Simulation summary

[DFT-PBEsol] YSc3InN5 (space group R3m), +1.5% shear strain between [1-100] and [0001]: energy relative to the unstrained cell = 0.930 meV/atom, shear stress = 1.652 GPa
[PET-OMAD-S+D3(BJ) (machine-learned potential)] TlGaSSe (space group P3m1), +0.75% biaxial strain in the (0001) plane: energy relative to the unstrained cell = 0.689 meV/atom, mean in-plane stress, positive in tension = 0.628 GPa
[DFT-PBE] Na4Cl3Br (space group I4/mmm): static dielectric constant = 7.0
[GFN1-xTB (tight binding)] CuPt-ordered GaAlAs2 (space group R3m): volume = 22.8 Å³/atom